| crystal | space group | system | method | result |
|---|---|---|---|---|
| tetragonal MgZrCu | P4/nmm | - | LDA | atomic volume 17.7 Å^3/atom |
| Cu5As | Cmmm | on the lattice of Fe5As | LDA | theoretical bandgap energy 0.00 eV |